Simulation summary

- bare monoclinic-phase HfO₂ (001) substrate, F atom (bonded to C, and to Hf of the surface; F-C 1.48 Å, F-surface Hf 2.35 Å) of intact adsorbed hexafluorobutadiene, adsorption density 0.95 nm⁻²: HSE06 ΔSCF on r²SCAN+rVV10 geometries (remark: not checked against measurements; the surface is metastable, as it has a lower form; at best metastable, as a reacted form is lower; a bond of the surface opens) core-level F 1s binding-energy shift (relative to F bonded to C in gaseous C4F6, 1.31 Å from its heavy neighbour) -2.40 eV
- wurtzite gallium nitride (P6₃mc), pair made of an In dopant on a Ga site and a F dopant on a N site, charge 0, atom: F with 3 Ga at 1.93 to 2.27 Å and 1 N at 2.50 Å, part of the defect: r²SCAN ΔSCF (remark: such values missed their lab check, which had only other elements) core-level F 1s binding-energy shift (relative to F on N's site at charge +2) -1.96 eV, initial-state part of the F 1s shift (relative to F on N's site at charge +2) -2.10 eV, final-state (screening) part of the F 1s shift (relative to F on N's site at charge +2) 0.14 eV
- bare Cu(111), F atom (in F5Mo; bonded to Mo) of the adsorbed product of the step MoF6 → MoF5* + F*, coverage 1.14 per nm²: PBEsol ΔSCF on r²SCAN+rVV10 geometries (remark: not checked against measurements; may be in another magnetic state; the product may have lower forms) core-level F 1s binding-energy shift (relative to F bonded to Mo in gaseous MoF6, after adding the adsorbate-free surface's work function) -4.67 eV
- cubic scandium oxide, pair made of a F dopant on an O site and a F dopant on an O site, charge -2, atom: F with 3 Sc at 2.13 to 2.19 Å, 1 F at 2.38 Å and 3 O at 2.40 to 2.74 Å, part of the defect: PBEsol ΔSCF on r²SCAN geometries (remark: such values missed their lab check, which had only other elements) core-level F 1s binding-energy shift (relative to F on O's site at charge +1) -2.21 eV
- clean W(110), F atom (bonded to W, and to W of the surface; one of 3 alike) of intact adsorbed WF6, adsorption density 0.88 nm⁻²: PBEsol ΔSCF on r²SCAN+rVV10 geometries (remark: not checked against measurements; at best metastable, as a reacted form is lower) core-level F 1s binding-energy shift (relative to F bonded to W in gaseous WF6, after adding the adsorbate-free surface's work function) -3.45 eV
- monoclinic ZrO2 (P21/c), F on O's site next to La on Zr's site, charge 0, on the O site with 3 Zr at 2.05 to 2.16 Å, atom: F with 2 Zr at 2.19 Å, 1 La at 2.46 Å and 6 O at 2.65 to 2.78 Å, part of the defect: HSE06 ΔSCF on r²SCAN geometries (remark: such values missed their lab check, which had only other elements) core-level F 1s binding-energy shift (relative to F on O's site at charge +1) -0.48 eV
- bare anatase TiO2(101), F atom (in C5HF6O2; bonded to C; one of 6 alike) of reacted hexafluoroacetylacetone (enol) (split into C5HF6O2 (on Ti) and H (on O)), coverage 0.86 per nm²: HSE06 ΔSCF on r²SCAN+rVV10 geometries (remark: not checked against measurements; other products may be lower) core-level F 1s binding-energy shift (relative to F bonded to C in gaseous Hhfac, a mean over 6 such atoms) -1.05 eV
- zircon-type hafnium silicate, pair made of a P dopant on a Si site and a F dopant on an O site, charge 0, atom: F with 2 Hf at 2.06 to 2.20 Å and 2 O at 2.38 to 2.46 Å, part of the defect: r²SCAN ΔSCF (remark: such values missed their lab check, which had only other elements) core-level F 1s binding-energy shift (relative to F on O's site at charge +1) -3.25 eV, initial-state part of the F 1s shift (relative to F on O's site at charge +1) -2.89 eV, final-state (screening) part of the F 1s shift (relative to F on O's site at charge +1) -0.36 eV